In experiments on ZnO (P63mc), the ionisation energy is 7.82 eV (photothreshold). When wurtzite zinc oxide(11-20) surface [P63mc] (9.9 Å film) is calculated with LDA, the ionization potential is 6.52 eV.
We ran PET-OMat-S (machine-learned potential) on Ta2W3 [Fmmm] and found that its formation energy is -0.04 eV per atom.
We ran PBEsol on the (100) surface of TaVN2 [Imm2] (4.3 Å film) and found that its density of states within about 0.2 eV of the Fermi level is 1.074 states/eV per atom.
We ran PBEsol on a N dopant on a Si site (N_{Si}) in MgB2Si2 [Pnnm] (12.5% N) and found that its lattice constant a is 5.352 Å, its lattice constant b is 7.361 Å, its lattice constant c is 3.288 Å, its mean distance from the doped site to its 3 nearest neighbours is 1.553 Å and its change in volume per atom is -4.720 %.
When an atomically thin sheet of MoSTe [P63mc] (1 layer) is calculated with HSE06@PBE (remark: doubtful), the electron affinity is 2.95 eV.
When a neutral Ge vacancy (V_{Ge}) in a sheet of GeSb2S4 (28-atom cell) is calculated with LDA (remark: doubtful), the ionization potential is 6.08 eV.
We ran PBE+D4 on an atomically thin sheet of B2PN (remark: doubtful: the cell and its end members may not have kept one structure) and found that its energy of mixing from BN and BP as such sheets is 403.6 meV/atom.
We ran PET-OMat-S (machine-learned potential) on ordered PbS0.5Se0.5(11-20) surface [P3m1] (5.0 Å film) and found that its surface energy is 0.15 J/m².
When an atomically thin sheet of MoCrO5S [Pm] (2 layers) is calculated with PET-OMat-S+D3(BJ) (machine-learned potential), the cleavage energy is 0.27 J/m².
When In2GaAsP2(010) surface [Cc] (18.5 Å film) is calculated with r2SCAN+D3(BJ), the computed smallest direct gap is 1.376 eV.
We ran HSE06@PBE on Ga3P2As(11-20) surface [P3m1] (3.9 Å film) and found that its electron affinity is 3.42 eV.
We ran SevenNet-l3i5 (machine-learned potential) on GaAlNP [P3m1] and found that its shear modulus (Hill average) is 40.12 GPa, its Young's modulus (Hill average) is 107.2 GPa, its elastic constant C11 is 152.3 GPa, its elastic constant C12 is 84.65 GPa, its elastic constant C13 is 81.54 GPa and its elastic constant C33 is 184.8 GPa.
When MoGeSi [Cmcm] is calculated with PBE, the density of states within about 0.4 eV of the Fermi level is 0.194 states/eV per atom.
In the lab, Al2SiO5 (sillimanite, Pnma) shows a formation enthalpy of -2585.8 kJ/mol (298.15 K). When Al2SiO5 [Cmcm] is calculated with LDA, the formation energy is -3.28 eV per atom.
When ordered Na0.5Li0.5Ta0.5Nb0.5O3 [R3] is calculated with MACE-MPA-0 (machine-learned potential) (remark: doubtful: the cell and its end members may not have kept one structure), the energy of mixing from NaLiNb2O6 and NaLiTa2O6 in the R3 structure is -3.466 meV/atom.
We ran SevenNet-0 (machine-learned potential) on Ti2CuAl3(010) surface [Cm] (5.8 Å film) and found that its surface energy is 1.56 J/m².
We ran r2SCAN+D3(BJ) on ordered BeBr1.5Cl0.5 [Cm] and found that its volume is 25.4 Å³ per atom.
When Si3Ge [P-4m2] is calculated with PBEsol (remark: doubtful), the energy of mixing from Si and Ge in the Fd-3m structure is 14.03 meV/atom.
When YNi3Rh2 [P6/mmm] is calculated with PBE (remark: doubtful: the cell and its end members may not have kept one structure), the energy of mixing from YNi5 and YRh5 in the P6/mmm structure is 12.65 meV/atom.
When KAgSiO3 [C2/c] is calculated with PBE+D3(BJ) (remark: doubtful: it includes the strain energy of another functional's geometry), the formation energy is -1.77 eV per atom.
When In substituting for Ge in La2Mn3Ir3Ge4 [P2/m] (25% In) is calculated with PBE, the density of states within about 0.4 eV of the Fermi level is 0.627 states/eV per atom, the spin polarisation near the Fermi level is -32.91 %, the net spin moment of the cell is 8.098 μB and the largest spin moment on one atom is 3.273 μB.
When an atomically thin sheet of SnSSe [C2/m] (1 layer) is calculated with HSE06@PBE, the computed smallest direct gap is 1.640 eV.
When a (110)-oriented surface of TaAs (tantalum arsenide) [I41md] (7.3 Å film) is calculated with HSE06, the computed band gap is 0.00 eV.
We ran LDA on a Sb dopant on a Ge site (Sb_{Ge}) (next to 3 Ni and 3 Pt) in Pt3Ni4Ge3Si [P3m1] (11.1% Sb) and found that its density of states within about 0.4 eV of the Fermi level is 0.374 states/eV per atom.
When a neutral Zr vacancy (V_{Zr}) in ZrTiNbN3 [Imm2] (30-atom cell) is calculated with PBE, the density of states within about 0.4 eV of the Fermi level is 0.377 states/eV per atom.
We ran PBE on NaMnO2 (sodium manganese dioxide) [P2/c] and found that its lattice constant a is 2.858 Å, its lattice constant b is 6.347 Å and its lattice constant c is 5.678 Å.
We ran LDA on CsKNO8I [I-4m2] and found that its formation energy is -0.69 eV per atom.
We ran PW91 on a (110)-oriented film of InP (indium phosphide) (about 8 Å thick, with Al for the outermost In) and found that its density of states within about 0.2 eV of the Fermi level is 0.287 states/eV per atom.
We ran PBE+D4 on Li3Ag(110) surface [Fm-3m] (4.5 Å film) (remark: doubtful: it includes the strain energy of another functional's geometry) and found that its surface energy is 0.65 J/m².
When ordered W0.5Mo0.5Si2 [Cmme] is calculated with PBEsol, the lattice constant a is 4.523 Å, the lattice constant b is 7.820 Å and the lattice constant c is 9.050 Å.
We ran r²SCAN on a (001) film of MgO (about 8 Å thick, with Ni for the outermost Mg) and found that its net magnetic moment is 0.50 μB per atom.
When ordered Sn0.5Ge0.5(110) surface [F-43m] (8.6 Å film, hydrogen-capped) is calculated with PBE, the surface energy relative to the bulk and H2 molecules is 0.430 J/m².